DFT results

Crystal, System, Theory, Remark, Result
amorphous indium gallium oxide with an atomic In:Ga ratio of 1:2, "O atom (bonded to 1 In and 2 Ga at 1.85 to 2.15 Å), defect-free, quenched sample 5", HSE06 on r2SCAN geometries, such values missed their lab check; a learned potential made the glass, C_Q(¹⁷O) 5.79 MHz
clean InAs(110), "reaction CBr4(g) → CBr3* + Br* (dissociative adsorption; CBr3 goes to the In atom and Br to the As atom) at two bonded surface atoms (bare In and bare As), 1.57 nm² cell", transition-state theory on HSE06-D3(BJ)//r2SCAN+rVV10, r2SCAN+rVV10 missed its lab check on barriers; its electronic state is in doubt; other bonds change too; the saddle may be that of another motion, "log10 of the number of barrier crossings per second per free site from the gas at 1 Torr, 400 °C 2.6; log10 of the number of barrier crossings per second per free site from the gas at 1 Torr, 550 °C 2.5; log10 of the number of barrier crossings per second per free site from the gas at 1 Torr, 700 °C 2.5"
OH-terminated α-cristobalite SiO2(101) with 4.9 single Si-OH groups per nm², "band of the Si-O stretch of OH bonded to Si (mixed with the motion of the slab's own bonds; bend of OH bonded to Si; 5 modes per cell) at the reacting site before the step O-Hf(C5H5)(OH)2* + H2O → O-Hf(OH)3* + CpH (earlier: HfCp(NMe2)3 binds at O-H and loses NMe2 as HNMe2, then H2O replaces the grafted group's NMe2 with OH, releasing HNMe2 (twice)), 1.6 nm² cell", PBEsol, such values missed their lab check in r2SCAN+rVV10, intensity-weighted band center in the harmonic approximation 923 cm^-1
amorphous indium zinc oxide with an atomic In:Zn ratio of 1:3, "O atom (bonded to 4 Zn; to 1 In and 3 Zn without the defect; 3.24 Å from the defect) at an O vacancy (charge +2; the missing O was bonded to 3 In and 1 Zn; nearest metals In at 2.0 Å, Zn at 2.3 Å, In at 2.4 Å, In at 2.7 Å and In at 3.5 Å)", LAK on r2SCAN geometries, such values missed their lab check; a learned potential made the glass; includes a lasting rearrangement of the glass, C_Q(¹⁷O) 4.17 MHz